## alpha-Ti, P = 12 GPa
DFT (PBEsol) results
ρλ figure of merit for c-axis transport: 8.815 10⁻¹⁶ Ω m²

## Hf₂WCN₂ in P3m1, No. 156, lattice fixed to that of Nb₂WCN₂
r2SCAN meta-GGA results
ρλ figure of merit for c-axis transport: 46.06 10⁻¹⁶ Ω m²

## hexagonal TiB₂, biaxially strained by -3% in the (0001) plane
r2SCAN meta-GGA results
ρλ figure of merit for c-axis transport: 23.13 10⁻¹⁶ Ω m²
strain energy: 35.57 meV atom⁻¹
direction-averaged in-plane stress σ_ip (positive for tension): -23.54 GPa

## LaLiSi3 in I4mm
DFT (PBEsol) results
ρλ figure of merit for c-axis transport: 50.54 10⁻¹⁶ Ω m²

## hcp Re, +2.4% (0001) biaxial strain, out-of-plane dimension fixed
AM05 results
ρλ figure of merit for c-axis transport: 4.647 10⁻¹⁶ Ω m²
strain energy: 45.59 meV atom⁻¹
direction-averaged in-plane stress σ_ip (positive for tension): 20.00 GPa

## RuO2 in P42/mnm, on the lattice of RhO2
r2SCAN meta-GGA results
ρλ figure of merit for c-axis transport: 13.86 10⁻¹⁶ Ω m²

## Pt2Ga3 in P-3m1, on the lattice of Ni2Ga3
r2SCAN meta-GGA results
ρλ figure of merit for c-axis transport: 25.43 10⁻¹⁶ Ω m²

## WMoGe in P3m1
DFT (PBEsol) results
ρλ figure of merit for c-axis transport: 19.61 10⁻¹⁶ Ω m²

## NaZnSb (sodium zinc antimonide) in P4/nmm, No. 129, P = 3 GPa
DFT (PBEsol) results
ρλ figure of merit for c-axis transport: 402.4 10⁻¹⁶ Ω m²

## Hf2TiCN2 in P-3m1, on the lattice of Hf2ZrCN2
DFT (PBEsol) results
ρλ figure of merit for c-axis transport: 12.09 10⁻¹⁶ Ω m²

## Be in P6₃/mmc, No. 194, -1.2% uniaxial deformation along [0001]
DFT-LDA results
ρλ figure of merit for c-axis transport: 23.58 10⁻¹⁶ Ω m²

## NbSiAs in P4/nmm, -1% biaxial strain in the (001) plane
r2SCAN meta-GGA results
ρλ figure of merit for c-axis transport: 81.68 10⁻¹⁶ Ω m²
strain energy: 3.604 meV atom⁻¹
direction-averaged in-plane stress σ_ip (positive for tension): -3.649 GPa

## SrSn₂Si₂ (strontium tin silicide) in P3̄m1, No. 164, lattice fixed to that of SrAl₂Si₂
DFT (PBEsol) results
ρλ figure of merit for c-axis transport: 12.37 10⁻¹⁶ Ω m²

## NaAlGe in P4/nmm
DFT (PBEsol) results
ρλ figure of merit for c-axis transport: 473.1 10⁻¹⁶ Ω m²

## Ag2In in R-3m
DFT (PBEsol) results
ρλ figure of merit for c-axis transport: 9.992 10⁻¹⁶ Ω m²

## hexagonal HfB₂, -2.4% strain along [0001], no Poisson relaxation
r2SCAN meta-GGA results
ρλ figure of merit for c-axis transport: 24.80 10⁻¹⁶ Ω m²
strain energy: 8.619 meV atom⁻¹
tension-positive uniaxial stress: -11.72 GPa